Computed values

Calculations on rocksalt-structured AlN with 8.33% of its cation sites taken by Ca and 4.17% by Ta (cell and ions relaxed to zero stress, single Al42Ca4Ta2N48 SQS cell) with HSE06 on r2SCAN+rVV10 geometries (remark: this method missed its lab check) yield a calculated electronic band gap (counting any defect levels) of 2.91 eV.

With rev-vdW-DF2, we obtain for an ordered monolayer of the phosphonic acid C8H19O3P (R-PO(OH)2 → RPO3H* + ½ H2, R = octyl) on (110) face of bare tantalum (molecular coverage 5.21 nm⁻², 2 per periodic cell) a gauche defect count of the molecular tails of 0 per cell, a mean molecule–substrate bond count of 2 per molecule and an average distance from the adsorbate's O to the surface Ta atoms it is bonded to of 2.16 Å.